LAK predicts that Ti₂GeO₆ (#5) (remark: doubtful: it includes the strain energy of another functional's geometry) has a mixing enthalpy with respect to P3221 TiO₂ and P3221 GeO₂ of -3.390 meV atom⁻¹.
SevenNet-l3i5+D3(BJ) (machine-learned potential) predicts that the (100) tetragonal LaOCl surface (8.3 Å film) has a specific surface energy of 0.82 J/m².
DFT (PBEsol) gives the (110) half-Heusler ScNiSb surface (#216) (19.2 Å film) a CBM depth below vacuum of 3.82 eV.
r²SCAN+D3(BJ) predicts that Pt2TeS3 (P-3m1) has a volume of 20.9 Å³ per atom.
DFT (PBEsol) gives the (001) CoNiGeSi surface (#4) (4.5 Å film) a specific surface energy of 1.39 J/m².
HSE06@PBE predicts that the (010) GeSi₂N₄ surface (#11) (7.4 Å film) has a CBM depth below vacuum of 4.49 eV.
DFT (r2SCAN) predicts that the (11-20) ordered In₀.₅Ga₀.₅As surface (#156) (6.2 Å film) has a CBM depth below vacuum of 4.28 eV.
DFT (PBE) predicts that a neutral beryllium antisite on the silicon site in ZrBeSi (#194) (24-atom cell) has a calculated E_LUMO − E_HOMO of 0.000 eV.
MACE-MPA-0 (machine-learned potential) predicts that a neutral Co vacancy in CoAl3 (P4/mmm) (32-atom cell, Co-rich) has an energy of formation of 0.90 eV.
vdW-DF-C09 gives a neutral aluminum monovacancy in θ-Al₂Cu (24-atom cell) a D(E) averaged from about 0.4 eV below to about 0.4 eV above EF of 0.370 states/eV per atom.
rev-vdW-DF2 predicts that 2H-WTe₂ (#194) has a volume of 25.7 Å³ per atom.
In experiments on bulk HfS2 (P-3m1), the band gap is 1.96 eV (indirect). optB88-vdW predicts that a nanosheet of CdI2-type HfS₂ (3 layers) has a calculated band gap of 1.30 eV.
DFT (LDA) gives a nanosheet of In₃Ga₃Se₂Te₄ (#8) (1 layer) a calculated minimum vertical band gap of 1.355 eV.
RPBE gives HfTiO4 (Pc) a volume of 11.3 Å³ per atom.
DFT (r2SCAN) gives the (010) GaAl₂P₂As surface (#44) (7.8 Å film) an avg. NN distance rNN of 2.352 Å, a film thickness t from the outermost nuclear positions of 6.342 Å and a shortest interatomic distance of 2.325 Å.
AM05 gives In₃AlNP₃ (#38) a calculated E_LUMO − E_HOMO of 0.000 eV.
DFT (PBEsol) predicts that the (100) FeCoAs₂ surface (#31) (8.5 Å film) (remark: doubtful) has an E_vac − EF of 4.85 eV.
DFT (r2SCAN) gives a sheet of Sb2TeS2 a CBM depth below vacuum of 4.32 eV.
WC gives the (100) ZrCuSiP surface (#129) (7.1 Å film) a calculated band gap of 0.00 eV.
r²SCAN+rVV10 predicts that TaWC₂ (#187) has a calculated band gap of 0.00 eV.
DFT (PBEsol) predicts that the (100) TaMoGe₂Si₂ surface (#12) (4.1 Å film) has an avg. NN distance rNN of 2.536 Å, a film thickness t from the outermost nuclear positions of 3.034 Å and a shortest interatomic distance of 2.501 Å.
PBE+D2 gives a nanosheet of TiZrPTe₂ (#160) (1 layer) an E_vac − EF of 4.96 eV.
DFT (PBE) gives PdNiSi (#189) a lattice parameter along the a axis of 6.151 Å, a lattice constant c of 3.508 Å, a ρ of 8.373 g cm⁻³, an avg. NN distance rNN of 2.379 Å and a shortest interatomic distance of 2.335 Å.
DFT (PBEsol) predicts that Cd substituting for Ga (site 1 of 3) in InGa3N4 (P3m1) (1 in 12) has a ΔE_sub of 3.51 eV.